Computed values

| Crystal | Space group | System | Functional | Remark | Result |
|---|---|---|---|---|---|
| MgCd4Se2Te3 | R3m | - | DFT-PBEsol | - | V/N 31 Å^3/atom |
| V2Al3 | C2/m | neutral missing aluminum atom (Va_Al) (14-fold site), 30-atom cell | DFT-r2SCAN | - | average outward movement of the atoms coordinating the defect site -0.024 angstrom; max. displacement of host atoms 0.293 angstrom |
| YInSn(11-20) slab | P3m1 | 6.9 Å film | DFT-r2SCAN | - | average DOS within approximately ±0.2 eV of the Fermi level 0.658 states/eV per atom |
| Cd6SSe4Te | C2 | (100) surface, 19.4 Å film | DFT-r2SCAN | - | calculated minimum direct energy gap 1.423 eV |
| KHO | P21/c | neutral He interstitial, 24-atom cell, from the pure elements | MACE-MPA-0+D3(BJ) (machine-learned potential) | - | E_f 0.1 eV |
| YCoGa(10-10) slab | P-62m | 6.0 Å film | DFT-HSE06 | - | calculated VBM–CBM gap 0.0 eV |
| MgSiSbAs | I212121 | - | PET-OMAD-S (machine-learned potential) | - | V/N 26 Å^3/atom |
| Lu2SiGeO7 | Cm | - | TPSS | doubtful | harmonic average of the effective mass of holes over crystal directions 2.761 m_e |
| Mo3N2(10-11) slab | R-3m | 7.3 Å film | HSE12s | - | calculated VBM–CBM gap 0.0 eV |
| Ta2V2Si4As3P | I4mm | - | DFT-PBEsol | - | average DOS within approximately ±0.4 eV of the Fermi level 0.276 states/eV per atom; mixing energy relative to TaVSi2As2 and TaVSi2P2 in the P4mm structure 16.65 meV/atom |
| LaBiO2IBr | Imm2 | - | r2SCAN+D3(BJ) | - | heat of formation -2.3 eV atom⁻¹ |
| YAuSi | P-6m2 | neutral Si vacancy, 36-atom cell | DFT-HSE06 | - | average DOS within approximately ±0.4 eV of the Fermi level 0.419 states/eV per atom |
| V2CoPd | P4/mmm | (110) surface, 3.7 Å film | DFT-HSE06 | doubtful: it includes the strain energy of another functional's geometry | specific surface energy 2.5 J m⁻² |
| Hf4GeSi | I422 | - | DFT-PBEsol | - | average DOS within approximately ±0.2 eV of the Fermi level 0.413 states/eV per atom; isotropic shear modulus μ (Hill approximation) 99.80 GPa; VRH Young's modulus 244.5 GPa; c11 260.7 GPa; c12 91.88 GPa; c13 90.05 GPa |
| Sn3Ge5Se3Te5 | Pm | neutral selenium antisite on the tin site (Se_Sn) (site 2 of 3), 32-atom cell, from the pure elements | DFT-HSE06 | doubtful: it includes the strain energy of another functional's geometry | E_f 1.2 eV |
| InGaSeTe | - | lead atom occupying an indium lattice site (Pb_In) in a sheet, 1 in 9 | WC | doubtful | M_tot per cell 0.454 μB; largest single-site spin moment (m_max) 0.069 μB |
| Li2CaZrAs4 | P4mm | neutral missing zirconium atom (V_Zr), 32-atom cell | DFT-r2SCAN | - | average DOS within approximately ±0.4 eV of the Fermi level 0.410 states/eV per atom |
| Pb3S2I2(110) slab | C2/m | 12.3 Å film | DFT-HSE06 | - | electron affinity χ 3.4 eV |
| YAlSi2 | P-3m1 | (10-11) surface, 6.7 Å film | DFT-HSE06 | - | electron work function 4.3 eV |
| Ti5O2 | - | (001) film, about 8 Å thick, with V for the outermost Ti | HISS | - | electron work function 3.1 eV |
| Hf3Mn2Ir | P4/mmm | chromium atom occupying a manganese lattice site (Cr_Mn), 1 in 8 | DFT-PBEsol | - | average DOS within approximately ±0.4 eV of the Fermi level 0.805 states/eV per atom; spin polarization ratio near the Fermi energy -27.62 %; M_tot per cell 3.291 μB; largest single-site spin moment (m_max) 1.545 μB |
| In3Al2As4Sb | Imm2 | - | HLE16 | - | conduction-band effective mass 0.05 m_e |
| Ti4N3 | I4/mmm | neutral N vacancy (site 1 of 2), 35-atom cell, Ti-rich | DFT-r2SCAN | - | E_f 0.2 eV |
| Zr2PdSi2 | Immm | - | SG4 | doubtful: it includes the strain energy of another functional's geometry | heat of formation -1.1 eV atom⁻¹ |